DFT results

* amorphous InGaZnO$_4$ generated with a cooling rate of 3 K/ps, In atom (bonded to 5 O; 3.95 Å from the defect) at an O vacancy holding two H (charge +2; as one H on metal and a hydroxyl; the missing O was bonded to 1 In, 1 Ga and 1 Zn; nearest metals In at 2.0 Å, Ga at 2.0 Å, Zn at 2.5 Å, Zn at 2.9 Å and Ga at 2.9 Å): LAK on r²SCAN geometries (remark: such values missed their lab check, which had only other elements; a learned potential made the glass) quadrupole coupling C_Q of ¹¹⁵In -140 MHz
* amorphous In2O3, In atom (bonded to 5 O at 2.12 to 2.18 Å), defect-free, quenched sample 1: r2SCAN (remark: such values missed their lab check, which had only other elements; a learned potential made the glass; the sign means little, as η is near 1) quadrupole coupling C_Q of ¹¹⁵In 145 MHz, field-gradient asymmetry η 0.97
* a-In-Ga-O (cation ratio In:Ga = 3:1), In atom (bonded to 5 O; to 6 O without the defect; 2.42 Å from the defect) at an O vacancy (charge 0; the missing O was bonded to 4 In; nearest metals In at 1.8 Å, In at 2.2 Å, In at 2.3 Å, In at 2.4 Å and Ga at 3.6 Å): r2SCAN (remark: such values missed their lab check, which had only other elements; a learned potential made the glass) quadrupole coupling C_Q of ¹¹⁵In -238 MHz, field-gradient asymmetry η 0.43